Calculated properties

Task: estimate the GFN1-xTB (tight binding) result for SiC in Pmm2 (+1.5% biaxial strain in the (100) plane).
Answer: calculated band gap 0.00 eV
In experiments on unstrained SiC (2H), the band gap is 3.33 eV (low temperature).

Task: estimate the HSE06 result for rutile TiO2 in P4_2/mnm, no. 136 (-0.5% biaxial strain in the (001) plane).
Answer: calculated band gap 3.40 eV
In experiments on unstrained TiO2 (rutile, P42/mnm), the band gap is 3.0 eV (direct).